fluorinated monoclinic HfO2(-111), with 18.3 F per nm², reaction Hf* + 4 F* + 2 Zn(C2H5)2(g) → Hf vacancy + HfF2(C2H5)2(g) + 2 ZnF(C2H5)(g) at a top Hf atom (originally bonded to already come out onto the surface, 6.3 Å from its site, and has 6 F), in a rebuilt form of the surface, 1.31 nm² cell; RPBE//r²SCAN+rVV10 (remark: r2SCAN+rVV10 missed its lab check on which materials etch; the surface has many rebuilt forms, and lower ones may exist; the surface is metastable, as it has a lower form); ΔE_overall per atom removed 3.30 eV
fluorinated β-Ga2O3(010), with 11.6 F per nm², reaction Ga* + 3 F* + 3 HCOOH(g) → Ga vacancy + Ga(HCOO)3(g) + 3 HF(g) at a top Ga atom (originally bonded to 3 F and 2 O), 1.37 nm² cell; rev-vdW-DF2//r²SCAN+rVV10 (remark: r2SCAN+rVV10 missed its lab check on which materials etch; the surface is metastable, as it has a lower form); ΔE_overall per atom removed 3.46 eV
fluorinated wz-ZnO(101̄0), 11.9 F nm⁻², reaction Zn* + 2 F* + 2 CH3OH(g) → Zn vacancy + Zn(OCH3)2(g) + 2 HF(g) at a top Zn atom (originally bonded to 4 F and 1 O), 1.34 nm² surface cell; r²SCAN+rVV10 (remark: this method missed its lab check on which materials etch; the surface is metastable, as it has a lower form); ΔE_overall per atom removed 3.54 eV
(1̄11)-oriented β-ZrF₄ surface, reaction Zr* + 4 F* + 2 C2H6(g) → Zr vacancy + ZrF2(C2H5)2(g) + 2 HF(g) at a top Zr atom (originally bonded to 6 F), 1.80 nm² surface cell; r²SCAN+rVV10 (remark: this method missed its lab check on which materials etch); ΔE_overall per atom removed 7.72 eV